First-principles data

Crystal	System	Functional	Remark	Result
bare monoclinic HfO2(-111)	C atom (bonded to N and 3 C; one of 2 alike) of intact adsorbed SiH2(NHtBu)2, coverage 0.76 per nm²	HSE06 ΔSCF on r2SCAN+rVV10 geometries	its lab check passed, but had no case like this; at best metastable, as a reacted form is lower	C 1s core-level binding energy (CLBE, from the surface's pre-adsorption vacuum level, aligned to one measured peak) 291.29 eV
bare (0001) face of beta-Si3N4	C atom (bonded to 3 C and Ru) of intact adsorbed Ru(EtCp)2, θ = 0.67 nm⁻²	HSE06 ΔSCF on r2SCAN+rVV10 geometries	its lab check passed, but had no case like this; the surface is metastable, as it has a lower form; partly dissociated, with a bond stretched by over 18%; less sure, as electrons probably drifted into a level that the hole pulls down	C 1s core-level binding energy (CLBE, from the surface's pre-adsorption vacuum level, aligned to one measured peak) 291.12 eV
bare (110)-oriented tungsten surface	C atom (in CO; bonded to O, and to 3 W of the surface) of reacted COS (split into CO (on W) and S (on W)), θ = 0.88 nm⁻²	r2SCAN ΔSCF on r2SCAN+rVV10 geometries	its lab check passed, but had no case like this; other products may be lower	C 1s binding energy (referenced to the Fermi level, calibrated to one measured line) 284.59 eV
bare TiN(100)	C atom (in C9H17N2Zr; bonded to H, 2 C and Zr; one of 5 alike) of the adsorbed product of the step ZrCp(NMe2)3 → Zr(C5H5)(NMe2)2* + NMe2*, coverage 0.86 per nm²	RPBE ΔSCF on r2SCAN+rVV10 geometries	its lab check passed, but had no case like this; the program warned about the relaxation's electronic state; the product may have lower forms	C 1s binding energy (referenced to the Fermi level, calibrated to one measured line) 285.16 eV